First-principles data

DFT (LDA) run on tetragonal intermetallic CeAu2Sn2 [No. 139] finished: degree of spin polarisation around EF = 86.84 %
rev-vdW-DF2 run on orthorhombic V2SSe3 [No. 31], (001) plane strained biaxially by +3% finished: degree of spin polarisation around EF = 18.47 %, largest local magnetic moment (spin contribution) = 0.806 μB, strain energy = 13.12 meV/atom, average in-plane stress (tensile positive) = 3.540 GPa